First-principles data

compound & space group & case & theory & remark & substitution energy E$_{sub}$ [eV] \\
\hline
Chevrel-phase Mo$_3$S$_4$ & - & In$_{Mo}$, 1 in 12 & WC & doubtful: it includes the strain energy of another functional's geometry & 2.9 \\
L21 MgNi$_2$Sb & - & Mn$_{Ni}$, 1 in 16 & r²SCAN+rVV10 & - & 0.5 \\
silica & P2$_1$/c & Ga$_{Si}$ (site 3 of 4), 1 in 16 & DFT-HSE06 & doubtful: the cell isn't fully relaxed & 6.4 \\
chalcopyrite CdGeAs2 & I-42d & Sc substituting for Cd, 1 in 10 & SevenNet-0 (machine-learned potential) & - & -1.6 \\